Computed values

compound; symmetry; theory; remark; result
AlSbSSe3; P1; HISS+SOC; doubtful; directionally averaged hole effective mass (harmonic mean) 0.612 m₀
CuRuSc2; Fm-3m; PET-OMAD-S (machine-learned potential); -; formation energy -0.46 eV atom⁻¹